DFT results

luzonite-type In0.25Ga0.75As, neutral arsenic interstitial, 32-atom cell, from the pure elements by PET-OMat-S (machine-learned potential) -> formation energy 2.58 eV
Ge2Si [Pm, No. 6], neutral missing silicon atom (site 1 of 4), 24-atom cell, Si-rich by vdW-DF-cx (remark: doubtful: it includes the strain energy of another functional's geometry) -> formation energy 2.15 eV